DFT (PBEsol) predicts that Ta2Ti3Mn (space group R-3m) has an elastic modulus C33 of 297.1 GPa, an elastic modulus C44 of 63.37 GPa, a ν (Hill average) of 0.322, a v_L (polycrystal) of 5.161 km s⁻¹, a v_t (polycrystal) of 2.646 km s⁻¹ and a Θ_D (elastic) of 353.5 K.
r2SCAN meta-GGA predicts that In8SnPb (space group C2/m) (-2.4% biaxial strain in the (010) plane) (remark: without LO-TO splitting) has an ω_max(Γ) of 113 1/cm.
DFT (PBEsol) predicts that PdNiBr6 (space group R-3) (remark: not the ground state; doubtful; without LO-TO splitting) has an ω_max(Γ) of 220 1/cm.
WC gives orthorhombic KRbCl2F2 (space group Cmcm) (remark: doubtful: it includes the strain energy of another functional's geometry) a ΔH_f of -1.99 eV/atom.
r2SCAN meta-GGA predicts that orthorhombic Ru2YSi2 (space group Fmmm) has a calculated energy gap of 0.00 eV.
DFT (PBEsol) gives monoclinic CdZn5Te5Se (space group Cm) a compression modulus of 50 GPa.
r2SCAN meta-GGA predicts that rhombohedral Hg2SeTe (space group R3m) ((11-20) in-plane biaxial strain of +3%) has a volume of 33.5 Å³ per atom.
PET-OMAD-S (machine-learned potential) gives rhombohedral TaCaP2 (space group R-3m) a lowest q = 0 optical phonon frequency ν_opt (minus sign if imaginary) of 142.9 1/cm.
r2SCAN meta-GGA predicts that monoclinic CdPb3Se4 (space group C2/m) has a volume of 27.8 Å³ per atom.
HSE06 hybrid DFT gives rhombohedral GeSc2Se4 (space group R3m) a calculated energy gap of 0.48 eV.
r2SCAN meta-GGA predicts that tetragonal TlCs4I4Cl (space group I4) has a lowest q = 0 optical phonon frequency ν_opt (minus sign if imaginary) of 22.91 1/cm.
DFT (PBEsol) predicts that tetragonal ZnPbCdMgSe4 (space group I-4) (+1% [110] uniaxial strain) has a volume of 28.2 Å³ per atom.
PBEsol on HSE06 bands with spin–orbit coupling predicts that InAl3N4 (space group Pm) (-1% biaxial strain in the (010) plane) has a 300 K electron mobility averaged over x, y and z of 616.4 cm2/V·s, a directionally averaged electron mobility in the plane of the applied strain at T = 300 K of 580.3 cm2/V·s, a cross-plane electron mobility (normal to the strained plane, 300 K) of 688.6 cm2/V·s, a hole mobility μ_h at 300 K (averaged over directions) of 40.99 cm2/V·s, an average hole mobility in the strained plane at 300 K of 16.58 cm2/V·s and a hole drift mobility perpendicular to the plane of strain (T = 300 K) of 89.80 cm2/V·s.
r2SCAN meta-GGA gives L12 Rh3Zr (space group Pm-3m) ((111) in-plane biaxial strain of +1.2%) a lowest q = 0 optical phonon frequency ν_opt (minus sign if imaginary) of 144.3 1/cm.
HSE06 hybrid DFT gives tetragonal CuPdPtHf (space group I-4m2) ((001) in-plane biaxial strain of +0.8%) a lowest q = 0 optical phonon frequency ν_opt (minus sign if imaginary) of 122.6 1/cm.
DFT (PBEsol) predicts that hexagonal NbZr3Hf2N6 (space group P-6m2) (remark: without LO-TO splitting) has an ω_max(Γ) of 659 1/cm.
HSE06 hybrid DFT predicts that Sr2Cu2ZrSe5 (space group C2/m) has a calculated lowest direct band-gap energy E_dir of 0.875 eV.
rev-vdW-DF2 gives tetragonal PtTi2ScN (space group I4/mcm) (remark: doubtful: the average over energy may be far from the value at the Fermi level itself, and can even change the other way) a density of states within about 0.2 eV of the Fermi energy of 0.445 states/eV per atom.
DFT (PBEsol) gives hexagonal Mn2Ge (space group P63/mmc) (sheared by +4.5% between the [0001] and [11-20] axes) a density of states within about 0.2 eV of the Fermi energy of 0.939 states/eV per atom, a spin polarization P close to the Fermi level of -18.25 %, a highest spin moment of any atom of 2.148 μB, an energy relative to the unstrained structure of 2.390 meV per atom and a τ_shear of 1.481 GPa.
HSE03 predicts that monoclinic Pt2ZrGe3 (space group Pm) has a density of states within about 0.2 eV of the Fermi energy of 0.443 states/eV per atom.
r2SCAN+D3(BJ) gives triclinic MoZr3S4Se2Te2 (space group P1) a volume of 24.0 Å³ per atom.
HSE06 hybrid DFT predicts that tetragonal In2Pb2O5 (space group P4/mmm) has a ΔH_f of -1.08 eV/atom.
DFT-LDA predicts that orthorhombic WRuCo4Si4 (space group Cmmm) has a volume of 11.9 Å³ per atom.
PBEsol+DMFT gives orthorhombic NiIrWV (space group Pmmm) a calculated energy gap of 0.00 eV.
DFT (PBEsol) gives tetragonal In2AuPd (space group P4/mmm) (remark: without LO-TO splitting) an ω_max(Γ) of 156 1/cm.
PET-MAD-S 1.6 (machine-learned potential) gives CdZn3S3Te (space group P3m1) (+1.5% uniaxial strain along [1-100]) (remark: without LO-TO splitting) an ω_max(Γ) of 330 1/cm.
optB86b-vdW predicts that Heusler SnCo2Sc (under 20 GPa pressure) (remark: without LO-TO splitting) has an ω_max(Γ) of 309 1/cm.
r2SCAN meta-GGA gives orthorhombic K3F2Br (space group Immm) (+4.5% [100] uniaxial strain) a static dielectric constant of 5.7.
DFT (PBEsol) predicts that trigonal AlGaScN3 (space group P3m1) has a ΔH_f of -1.16 eV/atom.
MACE-MPA-0 (machine-learned potential) gives monoclinic AlIn3P2Sb2 (space group Pm) a Θ_D (elastic) of 239.2 K.
MS-B86bl gives Cu2Zn3O5 (space group R3m) a density of states within about 0.2 eV of the Fermi energy of 0.541 states/eV per atom.
rVV10 predicts that monoclinic Li2TeIBr5 (space group Cm) (-2% [100] uniaxial strain) (remark: without LO-TO splitting) has an ω_max(Γ) of 262 1/cm.